Simulation summary

Task: estimate the DFT-LDA result for orthorhombic GeSi7 [Pmm2, #25] (pressurized to 4 GPa) (remark: without LO-TO splitting).
Answer: highest optical phonon frequency at Γ 533 1/cm

Task: estimate the GGA-PBEsol result for tetragonal CuHfN2Na [P-4m2, #115].
Answer: cell volume per atom 15.2 Å3/atom